DFT results

Within r2SCAN+U, hexagonal iron rhodium oxide (FeRhO₃) (P6₃/mmc, #194) is found to have an energy by which FM order is favored over the best competing order of -264 meV per magnetic atom.
Within r2SCAN+U+rVV10, monoclinic chromium tin fluoride (CrSnF₇) (P2/c, #13) is found to have an energy by which FM order is favored over the best competing order of -4 meV per magnetic atom.
tetragonal FeMnBiBaO₅ (P4/nmm, #129) was studied in r²SCAN, where its energy by which FM order is favored over the best competing order equals -307 meV per magnetic atom.
Within r²SCAN, hexagonal titanium iron antimonide (Ti₅FeSb₃) (P6₃/mcm, #193) is found to have an energy by which FM order is favored over the best competing order of 21 meV per magnetic atom.
triclinic gadolinium yttrium oxide (Gd₃Y₁₃O₂₃) (P1, #1) was studied in r²SCAN (remark: the magnetic order is undecided), where its energy by which FM order is favored over the best competing order equals -24 meV per magnetic atom.
Within r²SCAN, cubic copper chromium vanadium sulfide (CuCr₄VS₈) (F-43m, #216) is found to have an energy by which FM order is favored over the best competing order of 26 meV per magnetic atom.
V3O4 (I41md) was studied in r2SCAN+U, where its energy by which FM order is favored over the best competing order equals -64 meV per magnetic atom.
tetragonal Mn-Co-Zn compound Mn₂CoZn (P4/mmm, #123) was studied in r²SCAN, where its energy by which FM order is favored over the best competing order equals -15 meV per magnetic atom.
orthorhombic trivanadium pentoxide (Cmc2₁, #36) was studied in r2SCAN+U, where its energy by which FM order is favored over the best competing order equals 2 meV per magnetic atom.
orthorhombic manganese gallium silicide (Mn₃Ga₂Si₄) (Cmcm, #63) was studied in r²SCAN, where its energy by which FM order is favored over the best competing order equals -70 meV per magnetic atom.
monoclinic FeNiHTeO₆ (P2₁, #4) was studied in r2SCAN+U, where its energy by which FM order is favored over the best competing order equals -48.6 meV per magnetic atom.
Within r2SCAN+rVV10, tetragonal Nb-Co compound NbCo₂ (I4/mmm, #139) is found to have an energy by which FM order is favored over the best competing order of -7.9 meV per magnetic atom.